## Y6AsPS4 in C2/m
HSE06 results
electronic DOS in a window of about ±0.4 eV centered on the Fermi energy: 0.319 states/eV per atom
mixing energy relative to Y3AsS2 and Y3PS2 in the P-3m1 structure: 0.826 meV atom⁻¹

## ScNi3Al4 in Im-3m
PBEsol results
electronic DOS in a window of about ±0.4 eV centered on the Fermi energy: 0.816 states/eV per atom
maximum zone-centre vibrational frequency of the computational cell: 471.1 cm⁻¹

## Mg6Ga3Si2Ge in C2
r²SCAN results
electronic DOS in a window of about ±0.4 eV centered on the Fermi energy: 0.180 states/eV per atom
shear modulus (VRH average): 39.18 GPa
polycrystalline Young's modulus (Hill): 97.04 GPa
maximum zone-centre vibrational frequency of the computational cell: 339.5 cm⁻¹
mixing energy relative to Mg2GaSi and Mg2GaGe in the Amm2 structure: 0.188 meV atom⁻¹
isotropic Poisson ratio (VRH): 0.238

## Cu2 Sn1 Te3 in Cm, monoclinic
N12 results
electronic DOS in a window of about ±0.4 eV centered on the Fermi energy: 0.196 states/eV per atom

## Ag1 Ga1 Zr4 in I422, tetragonal
SG4 results
electronic DOS in a window of about ±0.4 eV centered on the Fermi energy: 1.120 states/eV per atom

## Ba3 Cd1 Pd3 Si2 Zn3 in Cm, monoclinic
PBEsol results
electronic DOS in a window of about ±0.4 eV centered on the Fermi energy: 0.570 states/eV per atom

## Al2 Ti1 in P63/mmc, hexagonal, on the lattice of ScAl2
BEEF-vdW results
remark: doubtful: the average over energy may be far from the value at the Fermi level itself, and can even change the other way
electronic DOS in a window of about ±0.4 eV centered on the Fermi energy: 0.603 states/eV per atom

## N3 Nb1 Ta2 in P-62c, hexagonal
OFR2 results
electronic DOS in a window of about ±0.4 eV centered on the Fermi energy: 0.130 states/eV per atom

## C1 Si2 in P2/m, monoclinic
TASK results
electronic DOS in a window of about ±0.4 eV centered on the Fermi energy: 0.138 states/eV per atom

## Al1 B1 Ta1 in Cmcm, orthorhombic
SCAN results
electronic DOS in a window of about ±0.4 eV centered on the Fermi energy: 0.332 states/eV per atom

## Au2 Ge3 Mg2 Si1 Sr2 in C2, monoclinic
HSE12+SOC results
electronic DOS in a window of about ±0.4 eV centered on the Fermi energy: 0.191 states/eV per atom
mixing energy relative to SrMgAuSi2 and SrMgAuGe2 in the I-4m2 structure: -0.826 meV atom⁻¹

## Sc6SnSi2Te3 in C2/m
PBEsol results
remark: doubtful: it relaxed to a cell whose proportions differ from the given one's by over 8%
electronic DOS in a window of about ±0.4 eV centered on the Fermi energy: 0.321 states/eV per atom
shear modulus (VRH average): 36.56 GPa
polycrystalline Young's modulus (Hill): 93.54 GPa
maximum zone-centre vibrational frequency of the computational cell: 314.3 cm⁻¹
mixing energy relative to Sc2SiTe and Sc2SnTe in the R-3m structure: 6.254 meV atom⁻¹
isotropic Poisson ratio (VRH): 0.279

## Co1 Rh1 Si4 in I422, tetragonal
vdW-DF3-opt1 results
electronic DOS in a window of about ±0.4 eV centered on the Fermi energy: 0.347 states/eV per atom
mixing energy relative to CoSi2 and RhSi2 in the I4/mcm structure: 40.59 meV atom⁻¹

## Au2 K1 Te2 Tl1 in C2/m, monoclinic
LDA results
electronic DOS in a window of about ±0.4 eV centered on the Fermi energy: 0.072 states/eV per atom

## Cu1 Nb2 Pt1 in C2/m, monoclinic
vdW-DF2 results
electronic DOS in a window of about ±0.4 eV centered on the Fermi energy: 0.842 states/eV per atom

## Bi1 In6 Sb2 Se1 Te2 in C2/m, monoclinic
LDA results
electronic DOS in a window of about ±0.4 eV centered on the Fermi energy: 0.407 states/eV per atom

## Pt1 Rh5 in P4/mmm, tetragonal
vdW-DF2 results
electronic DOS in a window of about ±0.4 eV centered on the Fermi energy: 1.772 states/eV per atom

## MgTi2O4 in Fd-3m
GFN1-xTB (tight binding) results
electronic DOS in a window of about ±0.4 eV centered on the Fermi energy: 1.102 states/eV per atom

## ordered VSi0.25Ge0.75 in R3, rhombohedral
HSE06 results
electronic DOS in a window of about ±0.4 eV centered on the Fermi energy: 0.383 states/eV per atom
shear modulus (VRH average): 55.13 GPa
polycrystalline Young's modulus (Hill): 150.3 GPa
maximum zone-centre vibrational frequency of the computational cell: 440.8 cm⁻¹
mixing energy relative to VGe and VSi in the P213 structure: 7.143 meV atom⁻¹
isotropic Poisson ratio (VRH): 0.363

## Pt3TeS2Se3 in Cm
r²SCAN results
electronic DOS in a window of about ±0.4 eV centered on the Fermi energy: 0.171 states/eV per atom

## Lu2InSn3O6 in C2/m, -2% biaxial strain in the (010) plane
PBEsol results
electronic DOS in a window of about ±0.4 eV centered on the Fermi energy: 0.132 states/eV per atom
average in-plane stress (tensile positive): -4.697 GPa

## Al3 Nb2 Pd6 Ta1 in Cmmm, orthorhombic
r²SCAN results
electronic DOS in a window of about ±0.4 eV centered on the Fermi energy: 0.576 states/eV per atom
maximum zone-centre vibrational frequency of the computational cell: 332.9 cm⁻¹
mixing energy relative to NbPd2Al and TaPd2Al in the P4/mmm structure: -0.632 meV atom⁻¹

## Au2 Nb3 V1 in P1, triclinic
PBEsol results
electronic DOS in a window of about ±0.4 eV centered on the Fermi energy: 0.946 states/eV per atom
maximum zone-centre vibrational frequency of the computational cell: 239.1 cm⁻¹
mixing energy relative to V2Au and Nb2Au in the C2/m structure: 23.39 meV atom⁻¹

## In3 Te2 in C2/m, monoclinic
HSE06 results
electronic DOS in a window of about ±0.4 eV centered on the Fermi energy: 0.291 states/eV per atom